First-principles data

non-polar orthorhombic (Pbcn) Hf0.5Zr0.5O2 with Y on 6.25% of the cation sites and W on 3.12% of the cation sites, stress-free, one quasi-random Zr15Hf14Y2WO64 cell by r2SCAN (remark: not checked against measurements) → theoretical band gap (counting any defect levels) 3.53 eV
rock-salt MgO with 4 Al for Mg and 2 Mg vacancies per 16 formula units, lowest in energy of the arrangements tried, relaxed to σ$_{ij}$ = 0, C2/m space group by PBEsol (remark: not checked against measurements) → theoretical band gap 4.82 eV
Hf$_{0.75}$Zr$_{0.25}$O$_{2}$ in the tetragonal P42/nmc structure with Mg replacing 3.12% of the cations, charge-balanced by vacancies on 1.56% of the O sites, fully relaxed, single Hf$_{23}$Zr$_{8}$MgO$_{63}$ SQS by r2SCAN (remark: not checked against measurements) → theoretical band gap (counting any defect levels) 4.78 eV
polar Pca2₁ phase of HfO$_{2}$ with 6.25 cat.% Al and 6.25 cat.% Ta, in-plane lattice fixed to the polar phase's (001) plane at 0% biaxial strain, most stable orientation of this phase, one Hf$_{28}$Al$_{2}$Ta$_{2}$O$_{64}$ special quasirandom structure by r2SCAN+rVV10 (remark: not checked against measurements) → theoretical band gap (counting any defect levels) 4.27 eV
perovskite cell of 8 CaTiO$_{3}$ units with co-substitution of 2 Ca by Sr and 2 Ti by Hf, one quasi-random supercell, relaxed to zero stress, SG Cc by r2SCAN+rVV10 (remark: not checked against measurements) → theoretical band gap 3.09 eV
bilayer of GaSe-type GaInS2 (S-Ga-In-S from the bottom) on PtSe2 in AbC BaaB stacking, stacking written from the bottom layer up, anion sites capitalized, lattice mismatch fully accommodated by strain by HSE06 on r2SCAN+rVV10 geometries (remark: not checked against measurements) → theoretical band gap 1.94 eV
wurtzite GaN co-doped with Sr (8.33% of cation sites) and Hf (8.33% of cation sites), fully relaxed, single Ga$_{40}$Sr$_{4}$Hf$_{4}$N$_{48}$ SQS by r2SCAN (remark: the same calculation in HSE06 missed its lab check) → theoretical band gap (counting any defect levels) 1.75 eV
(Mg, Sn) co-doped layered hexagonal GaN with 4.17% Mg and 4.17% Sn on the cation sites, layers held flat, fully relaxed, single Ga$_{44}$Mg$_{2}$Sn$_{2}$N$_{48}$ SQS by HSE06 on r2SCAN+rVV10 geometries (remark: this method missed its lab check) → theoretical band gap (counting any defect levels) 2.51 eV
perovskite cell of 8 BaTiO$_{3}$ units with co-substitution of 2 Ba by La and 2 Ti by Ga, space group Cm, single quasi-random configuration, relaxed stress-free cell by PBEsol (remark: not checked against measurements) → theoretical band gap 2.12 eV
orthorhombic antipolar HfO$_{2}$ (space group No. 61, Pbca) containing titanium on 6.25% of its cation sites, in-plane lattice fixed to the polar phase's (111) plane at -2% biaxial strain, most stable orientation of this phase, one Hf$_{30}$Ti$_{2}$O$_{64}$ special quasirandom structure by HSE06 on r2SCAN+rVV10 geometries (remark: not checked against measurements) → theoretical band gap (counting any defect levels) 4.81 eV
Hf$_{0.5}$Zr$_{0.5}$O$_{2}$ (polar orthorhombic Pca2₁) doped with Pr on 6.25% of the cation sublattice and charge-balanced by vacancies on 1.56% of O sites, no applied stress, one quasirandom Hf$_{15}$Zr$_{15}$Pr$_{2}$O$_{63}$ supercell, single-domain homogeneous reversal by way of the T phase (P4_2/nmc) by HSE06 on r2SCAN+rVV10 geometries (remark: the tetragonal structure is distorted; 4f levels left out) → theoretical band gap (at the transition state) 5.34 eV
t-phase Hf$_{0.25}$Zr$_{0.75}$O$_{2}$ (space group P42/nmc) with 3.12 cation% Ti, fully relaxed, single Zr$_{24}$Hf$_{7}$TiO$_{64}$ SQS by r2SCAN+rVV10 (remark: not checked against measurements) → theoretical band gap (counting any defect levels) 3.92 eV
(001)-stacked superlattice of perovskite-structured SrTiO$_{3}$ and SrZrO$_{3}$, layers alternately 1 and 3 cation planes thick, stress-free, Pc space group by DD-PBE0 on r2SCAN+rVV10 geometries (remark: not checked against measurements) → theoretical band gap 4.88 eV
wurtzite AlN co-doped with Be (12.5% of cation sites) and Hf (12.5% of cation sites), fully relaxed, single Al$_{36}$Be$_{6}$Hf$_{6}$N$_{48}$ SQS by HSE06 on r2SCAN+rVV10 geometries (remark: this method missed its lab check) → theoretical band gap (counting any defect levels) 3.60 eV
wurtzite ZnO with Se on 2.08% of the anion sites, stress-free, Zn48O47Se cell by HSE06 on r2SCAN+rVV10 geometries (remark: this method missed its lab check) → theoretical band gap (counting any defect levels) 2.21 eV
a bilayer of ZrSSe (S-Zr-Se from the bottom) in AbC AbC stacking, sites lettered from the bottom, anions in capitals by r2SCAN+rVV10 (remark: not checked against measurements) → theoretical band gap 0.98 eV
Ti-substituted Pca2₁ ZrO$_{2}$, 12.5% of cation sites, (111) epitaxial film, biaxial strain of 0%, alloy modelled by one Zr$_{28}$Ti$_{4}$O$_{64}$ SQS, spatially uniform switching via a tetragonal structure by HSE06 on r2SCAN+rVV10 geometries → theoretical band gap (at the transition state) 4.68 eV
wurtzite AlN with Mg on 16.7% of the cation sites and Si on 16.7% of the cation sites, (0001) film at 0% biaxial strain, one quasi-random Al32Mg8Si8N48 cell, lowest unconstrained path found for polarization reversal in 48 formula units by HSE06 on r2SCAN+rVV10 geometries → theoretical band gap (at the transition state) 4.08 eV
monoclinic Hf$_{0.25}$Zr$_{0.75}$O$_{2}$, space group P21/c, doped with strontium (6.25% of cation sites) and containing 3.12% compensating oxygen vacancies, fully relaxed, single Zr$_{23}$Hf$_{7}$Sr$_{2}$O$_{62}$ SQS by HSE06 (remark: not checked against measurements) → theoretical band gap (counting any defect levels) 5.27 eV
polar Pca2₁ phase of Hf$_{0.5}$Zr$_{0.5}$O$_{2}$ with 6.25 cat.% Sr and 12.5 cat.% Nb, fully relaxed, single Hf$_{13}$Zr$_{13}$Nb$_{4}$Sr$_{2}$O$_{64}$ SQS by PBEsol (remark: not checked against measurements) → theoretical band gap (counting any defect levels) 3.05 eV
(Sr,Ta)-codoped Hf$_{0.5}$Zr$_{0.5}$O$_{2}$ in the non-polar Pbcn phase, with Sr on 3.12% and Ta on 6.25% of cation sites, fully relaxed, single Zr$_{15}$Hf$_{14}$Ta$_{2}$SrO$_{64}$ SQS by HSE06 on r2SCAN+rVV10 geometries (remark: not checked against measurements) → theoretical band gap (counting any defect levels) 5.77 eV
CuInP$_{2}$S$_{6}$-type AgBiP$_{2}$Se$_{6}$ monolayer, relaxed from polar initial geometry, dipole pointing upward by HSE06 on r2SCAN+rVV10 geometries (remark: not checked against measurements) → theoretical band gap 2.35 eV
Ba$_{5}$Sn$_{4}$O$_{13}$ (No. 139) by LDA (remark: this method missed its lab check) → theoretical band gap 1.60 eV
(Y, F)-codoped Hf$_{0.5}$Zr$_{0.5}$O$_{2}$ in the antipolar Pbca structure (12.5% cation and 6.25% anion substitution, respectively), fully relaxed, single Hf$_{14}$Zr$_{14}$Y$_{4}$O$_{60}$F$_{4}$ SQS by r2SCAN (remark: not checked against measurements) → theoretical band gap (counting any defect levels) 4.52 eV
Hf$_{0.5}$Zr$_{0.5}$O$_{2}$ in the tetragonal P42/nmc structure with Ba replacing 6.25% of the cations, charge-balanced by vacancies on 3.12% of the O sites, in-plane lattice fixed to the polar phase's (001) plane at 0% biaxial strain, most stable orientation of this phase, one Hf$_{15}$Zr$_{15}$Ba$_{2}$O$_{62}$ special quasirandom structure by LDA (remark: not checked against measurements; the tetragonal cell is distorted, and is tetragonal only on average) → theoretical band gap (counting any defect levels) 3.89 eV
antipolar o-ZrO$_{2}$ (Pbca) with 12.5% La cation substitution compensated by 3.12% vacancies on the O sublattice, in-plane lattice fixed to the polar phase's (001) plane at 0% biaxial strain, most stable orientation of this phase, one Zr$_{28}$La$_{4}$O$_{62}$ special quasirandom structure by HSE06 on r2SCAN+rVV10 geometries (remark: not checked against measurements) → theoretical band gap (counting any defect levels) 5.14 eV
Sn-substituted Pca2₁ ZrO$_{2}$, 6.25% of cation sites, biaxially strained (0%) (111) film, single Zr$_{30}$Sn$_{2}$O$_{64}$ SQS, coherent polarization reversal, O-crossing path through Pbcm (cation planes traversed) by HSE06 on r2SCAN+rVV10 geometries → theoretical band gap (at the transition state) 5.33 eV
monoclinic HfO$_{2}$, space group P21/c, doped with neodymium (6.25% of cation sites) and containing 1.56% compensating oxygen vacancies, in-plane lattice fixed to the polar phase's (111) plane at +2% biaxial strain, most stable orientation of this phase, one Hf$_{30}$Nd$_{2}$O$_{63}$ special quasirandom structure by r2SCAN (remark: not checked against measurements; 4f levels left out) → theoretical band gap (counting any defect levels) 4.13 eV
zinc blende GaN co-doped with 12.5% Ca and 12.5% Ge on the cation sites, fully relaxed, single Ga$_{36}$Ca$_{6}$Ge$_{6}$N$_{48}$ SQS by HSE06 on r2SCAN+rVV10 geometries (remark: this method missed its lab check) → theoretical band gap (counting any defect levels) 2.36 eV
a bilayer of boron phosphide on MoSSe (S-Mo-Se from the bottom) in AbA Ca stacking, sites lettered from the bottom, anions in capitals, strained to a common lattice by HSE06 on r2SCAN+rVV10 geometries (remark: not checked against measurements) → theoretical band gap 1.29 eV
Hf$_{0.5}$Zr$_{0.5}$O$_{2}$ (polar orthorhombic Pca2₁) doped with Y on 12.5% of the cation sublattice and charge-balanced by vacancies on 3.12% of O sites, in-plane lattice fixed to the polar phase's (001) plane at +2% biaxial strain, most stable orientation of this phase, one Hf$_{14}$Zr$_{14}$Y$_{4}$O$_{62}$ special quasirandom structure by r2SCAN (remark: not checked against measurements) → theoretical band gap (counting any defect levels) 4.23 eV
a bilayer of α-In2Se3-type Ga2Te3 (fourfold side up) on α-In2Se3-type Ga2Te3 (fourfold side down) in AbBcA BcAaB stacking, sites lettered from the bottom, anions in capitals by HSE06 on r2SCAN+rVV10 geometries (remark: not checked against measurements; a layer's own planes slip at some shifts, so it may keep its form only by symmetry) → theoretical band gap 0.61 eV